When Bi ad-cluster of 5 atoms on Si(111) with full H termination, one H to each top Si atom (most favorable adsorption geometry found, cluster unreacted with the surface) is calculated with DFT-PBEsol (remark: the same calculation in r2SCAN+rVV10 missed its lab check; rests on an intact structure that is metastable against reacting with the surface), the per-atom dissociation energy of the supported cluster into isolated adatoms is 2.16 eV and the adatom detachment energy (one atom, final state an isolated adatom) is 1.63 eV. We ran r2SCAN+rVV10 on 4-atom Ta nucleus on a substrate-free MoS₂ monolayer with one S vacancy for every 16 top S sites (most favorable adsorption geometry found, cluster unreacted with the surface) (remark: this method missed its lab check; each separated part has a vacancy of its own; rests on an intact structure that is metastable against reacting with the surface; the flat form isn't level) and found that its per-atom dissociation energy of the supported cluster into isolated adatoms is -0.30 eV, its adatom detachment energy (one atom, final state an isolated adatom) is 0.23 eV and its E_frag (2 + 2 atoms, fragments adsorbed) is 0.83 eV. When a 3-atom Co cluster on TiN(111), with a full layer of F in the places of the next N (lowest form found, unreacted with the surface) is calculated with r2SCAN+rVV10 (remark: this method missed its lab check; rests on an intact structure that is metastable against reacting with the surface; an idealized termination), the per-atom dissociation energy of the supported cluster into isolated adatoms is 0.79 eV, the adatom detachment energy (one atom, final state an isolated adatom) is 1.49 eV and the cluster binding energy per atom with respect to atoms in vacuum (> 0 if bound) is 1.74 eV. When Ag_3 cluster on the bare (0001) surface of θ-TaN with Ta as the outermost layer (most favorable adsorption geometry found, cluster unreacted with the surface) is calculated with r2SCAN+rVV10 (remark: this method missed its lab check; the program warned about an electronic state; the slab's magnetism may be an artefact; a cluster changed between flat and heaped in this method; the heaped form may be barely stable, or a saddle), the per-atom dissociation energy of the supported cluster into isolated adatoms is 0.01 eV, the adatom detachment energy (one atom, final state an isolated adatom) is 0.05 eV, the per-atom energy with the bulk metal as zero is -0.32 eV and the cluster binding energy per atom with respect to atoms in vacuum (> 0 if bound) is 3.49 eV. When a cluster of 3 rhodium atoms on an octahedrally coordinated (1T) HfS₂ monolayer (most stable structure found, including reactions with the surface) is calculated with rev-vdW-DF2 (remark: the same calculation in r2SCAN+rVV10 missed its lab check; it reacts with the surface, and a lower structure may well be missing), the per-atom dissociation energy of the supported cluster into isolated adatoms is 0.64 eV, the per-atom energy with the bulk metal as zero is 0.81 eV and the cluster binding energy per atom with respect to atoms in vacuum (> 0 if bound) is 5.30 eV. We ran r2SCAN+rVV10 on the TiC(100)-supported W_5 cluster (bare support) (most favorable adsorption geometry found, cluster unreacted with the surface) (remark: this method missed its lab check) and found that its per-atom dissociation energy of the supported cluster into isolated adatoms is 1.19 eV, its adatom detachment energy (one atom, final state an isolated adatom) is 1.13 eV, its per-atom energy with the bulk metal as zero is 2.13 eV and its cluster binding energy per atom with respect to atoms in vacuum (> 0 if bound) is 6.22 eV. We ran r2SCAN+rVV10 on a 5-atom Ir cluster on monolayer MoTe2 (lowest form found, unreacted with the surface) (remark: this method missed its lab check) and found that its per-atom dissociation energy of the supported cluster into isolated adatoms is 1.30 eV, its per-atom energy with the bulk metal as zero is 2.84 eV and its cluster binding energy per atom with respect to atoms in vacuum (> 0 if bound) is 4.74 eV. We ran r2SCAN+rVV10 on a 6-atom Sb cluster on α-cristobalite SiO2(101) with 4.9 F per nm² (lowest form found, unreacted with the surface) (remark: this method missed its lab check) and found that its per-atom dissociation energy of the supported cluster into isolated adatoms is 2.14 eV, its adatom detachment energy (one atom, final state an isolated adatom) is 2.56 eV, its cluster binding energy per atom with respect to atoms in vacuum (> 0 if bound) is 2.31 eV, its E_frag (4 + 2 atoms, fragments adsorbed) is 1.31 eV and its E_frag (3 + 3 atoms, fragments adsorbed) is 2.71 eV. When 2-atom Ag nucleus on a Ti(0001) substrate (most favorable adsorption geometry found, cluster unreacted with the surface) is calculated with DFT-PBEsol (remark: the same calculation in r2SCAN+rVV10 missed its lab check; the program warned about an electronic state; the slab's magnetism may be an artefact), the per-atom dissociation energy of the supported cluster into isolated adatoms is 0.04 eV, the adatom detachment energy (one atom, final state an isolated adatom) is 0.09 eV, the per-atom energy with the bulk metal as zero is -0.24 eV and the cluster binding energy per atom with respect to atoms in vacuum (> 0 if bound) is 3.33 eV. When 4-atom Ti nucleus on a Cu(111) substrate (most favorable adsorption geometry found, cluster unreacted with the surface) is calculated with r2SCAN+rVV10 (remark: this method missed its lab check), the per-atom dissociation energy of the supported cluster into isolated adatoms is 0.47 eV, the adatom detachment energy (one atom, final state an isolated adatom) is 0.57 eV, the per-atom energy with the bulk metal as zero is 1.00 eV, the cluster binding energy per atom with respect to atoms in vacuum (> 0 if bound) is 3.87 eV and the E_frag (2 + 2 atoms, fragments adsorbed) is 1.33 eV. When a 4-atom Fe cluster on graphene (lowest form found, unreacted with the surface) is calculated with rev-vdW-DF2 (remark: the same calculation in r2SCAN+rVV10 missed its lab check; a cluster changed between flat and heaped in this method), the per-atom dissociation energy of the supported cluster into isolated adatoms is 1.65 eV, the adatom detachment energy (one atom, final state an isolated adatom) is 2.49 eV, the per-atom energy with the bulk metal as zero is 2.52 eV, the cluster binding energy per atom with respect to atoms in vacuum (> 0 if bound) is 2.51 eV and the E_frag (2 + 2 atoms, fragments adsorbed) is 3.15 eV. When In6 cluster adsorbed on clean alpha-Al₂O₃(0001) (most favorable adsorption geometry found, cluster unreacted with the surface) is calculated with rev-vdW-DF2 (remark: the same calculation in r2SCAN+rVV10 missed its lab check; the flat form isn't level), the per-atom dissociation energy of the supported cluster into isolated adatoms is 0.51 eV, the adatom detachment energy (one atom, final state an isolated adatom) is 0.65 eV, the cluster binding energy per atom with respect to atoms in vacuum (> 0 if bound) is 2.10 eV, the E_frag (4 + 2 atoms, fragments adsorbed) is 0.58 eV and the E_frag (3 + 3 atoms, fragments adsorbed) is 1.51 eV. When a 3-atom Zn cluster on bare AlN(10-10) (lowest form found, unreacted with the surface) is calculated with r2SCAN+rVV10 (remark: this method missed its lab check; the flat form isn't level), the per-atom dissociation energy of the supported cluster into isolated adatoms is 0.05 eV, the adatom detachment energy (one atom, final state an isolated adatom) is 0.19 eV, the per-atom energy with the bulk metal as zero is 0.56 eV and the cluster binding energy per atom with respect to atoms in vacuum (> 0 if bound) is 1.13 eV. When a 5-atom Zn cluster on Ru(0001) (lowest form found, unreacted with the surface) is calculated with r2SCAN+rVV10 (remark: this method missed its lab check; a larger cell may hold a lower, longer shape; the program warned about an electronic state), the per-atom dissociation energy of the supported cluster into isolated adatoms is 0.12 eV and the adatom detachment energy (one atom, final state an isolated adatom) is 0.31 eV. When Rh5 cluster adsorbed on clean alpha-MoO₃(010) (most favorable adsorption geometry found, cluster unreacted with the surface) is calculated with r2SCAN+rVV10 (remark: this method missed its lab check; an atom lies within the surface), the per-atom dissociation energy of the supported cluster into isolated adatoms is 0.38 eV, the adatom detachment energy (one atom, final state an isolated adatom) is 0.40 eV, the per-atom energy with the bulk metal as zero is 1.92 eV, the cluster binding energy per atom with respect to atoms in vacuum (> 0 if bound) is 3.87 eV and the E_frag (3 + 2 atoms, fragments adsorbed) is 0.74 eV. When a 5-atom Cu cluster on the β-Si₃N₄(101̄0) surface with NH₂ and NH groups at 4.5 and 4.5 per nm², respectively (most favorable adsorption geometry found, cluster unreacted with the surface) is calculated with DFT-PBEsol (remark: the same calculation in r2SCAN+rVV10 missed its lab check; may include a change of the surface itself), the per-atom dissociation energy of the supported cluster into isolated adatoms is 1.42 eV.